DFT results

Within r2SCAN meta-GGA, LaBiAl2O6 (space group I-42m) (-0.75% uniaxial strain along [100]) is found to have a unit cell dimension c of 7.639 Å, a density ρ of 7.686 g/cc, a mean nearest-neighbour (NN) spacing of 2.017 Å, a shortest bond length from La to its first coordination sphere of 2.513 Å, a maximum first-shell bond length around lanthanum of 2.860 Å and a mean transverse strain ε_trans of 0.179 %.